First-principles data

When Ag3AsSe3 (R3c) (+1.5% biaxial strain in the (0001) plane, other dimensions held) is calculated with HSE06@PBE, the calculated band-gap energy is 1.57 eV.